interstitial O near the SiO$_{2}$/4H-SiC interfaces on both polar faces (model 3), 5.6 Å from interface 1 into the 4H-SiC, Si-face (0001) 4H-SiC in contact with SiO$_{2}$, 1×C + 2×Si bonds for Q = +2, 4×Si bonds for Q = -2 by HSE06 (remark: one site in one model; one charge is only metastable; its depth differs with its charge; this method missed its lab check) -> ε(+2/+1) − E$_{VBM}$, 4H-SiC -0.25 eV, E$_{C}$ − E(+2/+1) for 4H-SiC 3.38 eV, thermodynamic charge-state transition energy (+2/+1) measured from the valence band top of amorphous SiO$_{2}$ 2.19 eV, trap level (+2/+1) below E$_{C}$ of a-SiO$_{2}$ 5.28 eV